DFT results

According to PBEsol on HSE06 geometries, a substitutional vanadium impurity at the zirconium site in m-zirconium(IV) oxide (charge 0, spin 1/2, about C1 symmetry, nucleus: V with 6 O at 1.76 to 2.35 Å, part of the defect and with the most spin) (remark: not checked against measurements) has a quadrupole coupling constant e²qQ/h for ⁵¹V of -8.49 MHz.